Computed values

At the r²SCAN level, W2IrB2 (Immm, orthorhombic) shows a net spin moment of 0.00 μ_B/atom.
At the r²SCAN level, TcMnP2 (Pmn21, orthorhombic) shows a net spin moment of 0.58 μ_B/atom.
According to PBE, Nb5Ni4As4 (I4/m, tetragonal) has a net spin moment of 0.00 μ_B/atom.
At the r2SCAN+U+rVV10 level, MnVF8 (C2/m, monoclinic) shows a net spin moment of 0.00 μ_B/atom.
At the PBE level, diphosphorus trioxide (I213, cubic) shows a net spin moment of 0.00 μ_B/atom.
At the PBE level, LiRuGa2 (Fm-3m, cubic) shows a net spin moment of 0.00 μ_B/atom.
At the r²SCAN level, MgPdAs (Pnma) shows a net spin moment of 0.00 μ_B/atom.
According to r2SCAN+D3, portlandite slaked lime has a net spin moment of 0.00 μ_B/atom.